SnGeSi [Imm2, no. 44], +1.6% biaxial strain in (100), no Poisson relaxation
functional: r²SCAN
nearest-neighbor distance averaged over all atoms: 2.512 Å
smallest first-neighbour distance of tin: 2.628 Å
maximum distance from Sn to its first-shell neighbors: 2.779 Å

Pt2AuAg [P2/m, no. 10], [010]–[001] shear strain: +3.6%
functional: GGA-PBEsol
DOS within ~0.2 eV of EF: 0.495 states/eV per atom
strain energy: 3.353 meV/atom
shear stress: 1.877 GPa